clean h-La$_{2}$O$_{3}$(0001) surface, F atom (in F4S; bonded to S; F-S 1.58 Å) of reacted SF6 (split into F4S (on La) and 2 × F (on La)), adsorbed at an areal density of 0.83/nm² by r2SCAN ΔSCF on r2SCAN+rVV10 geometries (remark: not checked against measurements; other products may be lower) -> ΔBE_initial(F 1s) vs. F bonded to S in SF$_{6}$(g) -0.26 eV